Calculated properties

PBEsol predicts that orthorhombic PdSi (1 0 0) (16.6 Å slab) has a mean NN distance of 2.417 Å, a slab thickness between the outermost nuclei of 15.64 Å and a shortest interatomic distance d_min of 2.365 Å.

PBEsol predicts that SiO₂ (1 0 0) [I4₁/amd] (7.0 Å slab) has a mean NN distance of 1.701 Å, a slab thickness between the outermost nuclei of 5.483 Å and a shortest interatomic distance d_min of 1.628 Å.